[r2SCAN+rVV10] amorphous Al78La22 oxide (remark: a learned potential made the glass): constant-volume specific heat (harmonic approximation, 100 K) = 0.201 J/(g K), constant-volume specific heat (harmonic approximation, 150 K) = 0.320 J/(g K), constant-volume specific heat (harmonic approximation, 200 K) = 0.420 J/(g K), constant-volume specific heat (harmonic approximation, 250 K) = 0.501 J/(g K), constant-volume specific heat (harmonic approximation, 300 K) = 0.564 J/(g K), constant-volume specific heat (harmonic approximation, 400 K) = 0.651 J/(g K)
[r2SCAN+rVV10] melt-quenched amorphous La0.5Zr0.4Hf0.1O1.75 (remark: a learned potential made the glass): constant-volume specific heat (harmonic approximation, 100 K) = 0.166 J/(g K), constant-volume specific heat (harmonic approximation, 150 K) = 0.243 J/(g K), constant-volume specific heat (harmonic approximation, 200 K) = 0.299 J/(g K), constant-volume specific heat (harmonic approximation, 250 K) = 0.338 J/(g K), constant-volume specific heat (harmonic approximation, 300 K) = 0.364 J/(g K), constant-volume specific heat (harmonic approximation, 400 K) = 0.397 J/(g K)
[r2SCAN+rVV10] melt-quenched amorphous Y2O3-Al2O3-SiO2 (molar ratio 24:21:55) (remark: a learned potential made the glass): constant-volume specific heat (harmonic approximation, 100 K) = 0.224 J/(g K), constant-volume specific heat (harmonic approximation, 150 K) = 0.349 J/(g K), constant-volume specific heat (harmonic approximation, 200 K) = 0.450 J/(g K), constant-volume specific heat (harmonic approximation, 250 K) = 0.532 J/(g K), constant-volume specific heat (harmonic approximation, 300 K) = 0.596 J/(g K), constant-volume specific heat (harmonic approximation, 400 K) = 0.688 J/(g K)
[r2SCAN+rVV10] melt-quenched amorphous hafnium yttrium aluminum lanthanum oxynitride (Hf0.48Y0.2Al0.17La0.15O0.696N0.696) (remark: a learned potential made the glass): constant-volume specific heat (harmonic approximation, 100 K) = 0.134 J/(g K), constant-volume specific heat (harmonic approximation, 150 K) = 0.194 J/(g K), constant-volume specific heat (harmonic approximation, 200 K) = 0.242 J/(g K), constant-volume specific heat (harmonic approximation, 250 K) = 0.277 J/(g K), constant-volume specific heat (harmonic approximation, 300 K) = 0.304 J/(g K), constant-volume specific heat (harmonic approximation, 400 K) = 0.337 J/(g K)
[DFT (r2SCAN)] amorphous Ni50Y50 (remark: a learned potential made the glass): constant-volume specific heat (harmonic approximation, 500 K) = 0.333 J/(g K), constant-volume specific heat (harmonic approximation, 600 K) = 0.335 J/(g K)
[r2SCAN+rVV10] melt-quenched amorphous Ti0.62Bi0.17Te0.21O1.92 (remark: a learned potential made the glass): constant-volume specific heat (harmonic approximation, 100 K) = 0.191 J/(g K), constant-volume specific heat (harmonic approximation, 150 K) = 0.284 J/(g K), constant-volume specific heat (harmonic approximation, 200 K) = 0.356 J/(g K), constant-volume specific heat (harmonic approximation, 250 K) = 0.410 J/(g K), constant-volume specific heat (harmonic approximation, 300 K) = 0.449 J/(g K), constant-volume specific heat (harmonic approximation, 400 K) = 0.500 J/(g K)
[r2SCAN+rVV10] amorphous Si60Al23Ca17 oxynitride with 59% N (remark: a learned potential made the glass): constant-volume specific heat (harmonic approximation, 500 K) = 0.941 J/(g K), constant-volume specific heat (harmonic approximation, 600 K) = 1.00 J/(g K)
[DFT (r2SCAN)] amorphous W62Ta27Ni11 (remark: a learned potential made the glass; some cells are partly ordered): constant-volume specific heat (harmonic approximation, 500 K) = 0.145 J/(g K), constant-volume specific heat (harmonic approximation, 600 K) = 0.146 J/(g K)
[r2SCAN+rVV10] melt-quenched amorphous S0.4As0.39Se0.21 (remark: a learned potential made the glass): constant-volume specific heat (harmonic approximation, 500 K) = 0.412 J/(g K), constant-volume specific heat (harmonic approximation, 600 K) = 0.416 J/(g K)
[r2SCAN+rVV10] amorphous Al51B49 oxide (remark: a learned potential made the glass): constant-volume specific heat (harmonic approximation, 100 K) = 0.273 J/(g K), constant-volume specific heat (harmonic approximation, 150 K) = 0.443 J/(g K), constant-volume specific heat (harmonic approximation, 200 K) = 0.594 J/(g K), constant-volume specific heat (harmonic approximation, 250 K) = 0.724 J/(g K), constant-volume specific heat (harmonic approximation, 300 K) = 0.832 J/(g K), constant-volume specific heat (harmonic approximation, 400 K) = 0.997 J/(g K)
[DFT (r2SCAN)] amorphous Co73Ta12Si9P6 (remark: a learned potential made the glass; some cells are partly ordered): constant-volume specific heat (harmonic approximation, 100 K) = 0.192 J/(g K), constant-volume specific heat (harmonic approximation, 150 K) = 0.259 J/(g K), constant-volume specific heat (harmonic approximation, 200 K) = 0.295 J/(g K), constant-volume specific heat (harmonic approximation, 250 K) = 0.315 J/(g K), constant-volume specific heat (harmonic approximation, 300 K) = 0.328 J/(g K), constant-volume specific heat (harmonic approximation, 400 K) = 0.341 J/(g K)
[r2SCAN+rVV10] melt-quenched amorphous silicon zirconium oxynitride (Si0.95Zr0.05O0.068N1.288) (remark: a learned potential made the glass): constant-volume specific heat (harmonic approximation, 500 K) = 0.900 J/(g K), constant-volume specific heat (harmonic approximation, 600 K) = 0.966 J/(g K)